monoclinic La4Mg3Ni2 (P2/m)
functional: r²SCAN
hyperbolic window width: 0.00 eV
mean imaginary part of the interband dielectric function from 800 to 2500 nm: 40

rhombohedral Zr2Ta3W (R-3m)
functional: r²SCAN
reflectance (λ = 450 nm): 59 %
reflectance (λ = 550 nm): 58 %
reflectance (λ = 633 nm): 54 %
reflectance (λ = 650 nm): 54 %